* single GaS sheet placed on a single polar sheet of CuGaP2Se6, √3×√3/1×1 supercell, twist angle 30°, polar layer strained to match, its polarization pointing away from GaS, which is on its Cu-free side: r²SCAN+rVV10 (remark: not checked against measurements) conduction band offset (GaS's edge minus the polar layer's) 0.724 eV, conduction band edge of GaS relative to the vacuum below the polar layer -3.324 eV
* monolayer GaSe on a polar monolayer of α-In2Se3-type In2Te3, 2×2 on √3×√3 cells, rotated by 30°, the polar layer strained to fit, the polar layer's dipole away from GaSe, which lies on its sixfold side: rev-vdW-DF2 with spin-orbit coupling (remark: not checked against measurements) conduction band offset (GaSe's edge minus the polar layer's) 1.076 eV, conduction band edge of GaSe relative to the vacuum below the polar layer -3.109 eV